Calculated properties

Compound  Space group  System  Functional  Remark  Result
Pd₅Cu₂Sb (palladium copper antimonide)  I4/mmm, tetragonal  (100) facet, 6.1 Å film  DFT (PBEsol)  -  DOS within ~0.2 eV of EF 0.611 states/eV per atom
Ca₂MgS₃ (calcium magnesium sulfide)  Immm, orthorhombic  (001) facet, 11.6 Å film  rMS-RPBEl  -  ionization potential 4.2 eV
Ni₃B (nickel boride)  I4̄, tetragonal  -  hybrid DFT (HSE06)  -  DOS within ~0.4 eV of EF 0.458 states/eV per atom
Y₂IrPdC (yttrium iridium palladium carbide)  P4/mmm, tetragonal  neutral Pd vacancy, 40-atom cell, from the pure elements  SevenNet-0 (machine-learned potential)  -  E_f 0.9 eV
Ba5Nb4O15  P-3m1  Ta substituting for Nb (3-fold site), 1 in 4  WC  doubtful: it includes the strain energy of another functional's geometry  energy of substitution -0.4 eV
CsLi2Sb  Pmmn  (100) surface, 19.1 Å film  hybrid DFT (HSE06)  -  surface formation energy 0.4 J/m2
Hf5CuZn4  P4/mmm  (110) surface, 9.2 Å film  DFT (r2SCAN)  -  surface formation energy 1.9 J/m2
Au3GaSn  P21/m  (010) surface, 6.3 Å film  r2SCAN+SOC  doubtful  DOS within ~0.2 eV of EF 0.361 states/eV per atom
Zr₂N₂O  I4/mmm, tetragonal  (100) facet, 6.0 Å film  hybrid DFT (HSE06)  -  EA 1.8 eV
NiC₂N₂S₂  C2/m, monoclinic  Ni-site Fe, 1 in 4  DFT (LDA)  doubtful: the moment doesn't fit the electron count, so bands are partly filled on this k-mesh  net spin magnetic moment per cell 5.774 μ_B; max. atomic spin moment ms 1.178 μ_B
LaNbSi₃ (lanthanum niobium silicide)  P6₃/mmc, hexagonal  (112̄0) facet, 6.2 Å film  DFT (PBEsol)  -  work function φ 4.5 eV
Mg4CuZn  I422  -  DFT (PBEsol)  doubtful  DOS within ~0.2 eV of EF 0.311 states/eV per atom
Ta4GaSe4S4  F-43m  -  hybrid DFT (HSE06)  -  enthalpy of formation -1.0 eV per atom
TaW₂N₃ (tantalum tungsten nitride)  P3m1, trigonal  -  DFT (LDA)  -  DOS within ~0.4 eV of EF 0.615 states/eV per atom
Sn₂Te₅ (tin telluride)  C2/m, monoclinic  (010) facet, 6.4 Å film  DFT (r2SCAN)  -  surface formation energy 0.3 J/m2
Fe₂ZrSi₂ (iron zirconium silicide)  I4/mmm, tetragonal  (100) facet, 5.7 Å film  DFT (PBEsol)  -  work function φ 4.7 eV
Ti2VIr3  P4/mmm  (101) surface, 11.0 Å film  DFT (r2SCAN)  -  mean nearest-neighbour distance 2.543 angstrom; slab thickness between the outermost nuclei 10.26 angstrom; smallest interatomic separation 2.355 angstrom
Cd5ZnS3Te3  Cm  -  DFT (PBEsol)  -  calculated largest energy gap near the Fermi level 0.593 eV; calculated energy separation between the highest filled and lowest empty states 0.593 eV
MgCd₂S₃ (magnesium cadmium sulfide)  Cmc2₁, orthorhombic  (100) facet, 18.4 Å film  DFT (PBEsol)  -  ionization potential 6.4 eV
NaAuSe₂ (sodium gold selenide)  P2₁/c, monoclinic  -  vdW-DF-cx  doubtful: it includes the strain energy of another functional's geometry  enthalpy of formation -0.4 eV per atom
monoclinic Sr₂SiO₄  -  Si-site Be, 1 in 4  TASK  -  net spin magnetic moment per cell 2.001 μ_B; max. atomic spin moment ms 0.593 μ_B
intermetallic CoSn₄  I4₁/acd, tetragonal  (001) facet, 5.8 Å film  hybrid DFT (HSE06)  doubtful: it includes the strain energy of another functional's geometry  surface formation energy 0.6 J/m2
intermetallic Mg₂Ir₂LiZn₃  C222, orthorhombic  -  PET-OMAD-S (machine-learned potential)  -  elastic-constant Debye temperature TD 307.9 K
cotunnite-type CaF₂  -  Ca-site Rh, 1 in 8  r2SCAN-L  -  net spin magnetic moment per cell 3 μ_B; max. atomic spin moment ms 2.511 μ_B